Computed values

Formula & Space group & System & Method & Remark & Result \\
\hline
GaAl3P4 & P-43m & Cu on Ga's site, an ordered alloy & r2SCAN with HSE06 band edges & this method missed its lab check & most positive stable charge 1 e; lowest stable defect charge state -2 e \\
cubic Sc2O3 & Ia-3 & As on O's site & DD-RSH-CAM & the carriers may be the host's own; a charge may not be stable; a further charge may be stable; this method missed its lab check & most positive stable charge 7 e \\
3C-GaP & - & bismuth at the gallium position & HSE & - & most positive stable charge 2 e; lowest stable defect charge state 0.00 e \\
stibnite Sb2S3 & Pnma & interstitial O & r2SCAN+rVV10 with HSE06 band edges & a lower state may be missing; a further charge may be stable & most positive stable charge 4 e; lowest stable defect charge state -2 e \\
MgZn$_3$Se$_4$ & P-43m & molybdenum at the magnesium position, ordered alloy & HSE & - & most positive stable charge 2 e \\
Ge$_4$SeS$_3$ & P-1 & fluorine at the selenium position, ordered alloy & HSE & this method missed its lab check & most positive stable charge 1 e; lowest stable defect charge state -1 e \\
zincblende ZnS & F-43m & interstitial silver atom & HSE & a lower state may be missing; a charge may not be stable; a further charge may be stable; this method missed its lab check & most positive stable charge 1 e; lowest stable defect charge state -1 e \\
MgZnSe2 & P-4m2 & interstitial Cr, an ordered alloy & DD-RSH-CAM & a lower state may be missing; a further charge may be stable; this method missed its lab check & most positive stable charge 2 e; lowest stable defect charge state 0.00 e \\
ferroelectric LiTaO$_3$ & - & palladium at the lithium position & r2SCAN with HSE06 band edges & a further charge may be stable & most positive stable charge 3 e; lowest stable defect charge state -1 e \\
Ga7AlAs8 & F-43m & Sn on Ga's site, an ordered alloy, on the 4a site with 4 As neighbours at a mean 2.46 Å & DD-RSH-CAM & this method missed its lab check & most positive stable charge 1 e; lowest stable defect charge state 0.00 e \\
zincblende GaSb & - & interstitial gold atom & HSE & a lower state may be missing; this method missed its lab check & most positive stable charge 1 e; lowest stable defect charge state 0.00 e \\
WO$_3$ & P2$_1$/c & interstitial ruthenium atom & DD-RSH-CAM & a lower state may be missing; a further charge may be stable; this method missed its lab check & most positive stable charge 6 e; lowest stable defect charge state 0.00 e \\